First-principles data

| Crystal | System | Method | Result |
|---|---|---|---|
| gaseous MnEt(CO)4⁺ | doublet, cation of: tetracarbonyl(ethyl)manganese | ωB97X-D3(BJ) | shortest Mn-C distance (center to ligand) 1.911 Å; longest Mn-C distance (center to ligand) 2.026 Å; smallest C-Mn-C angle 85 degrees; largest C-Mn-C angle 177 degrees |
| gaseous MnCp(CO)2(NH3) | name: amminedicarbonyl(cyclopentadienyl)manganese | ωB97X-D3(BJ) | shortest Mn-C distance (center to ligand) 1.785 Å; longest Mn-C distance (center to ligand) 2.169 Å; Mn-N distance 2.095 Å; C-Mn-C angle 93 degrees; C-Mn-Cp angle 123 degrees; C-Mn-N angle 94 degrees |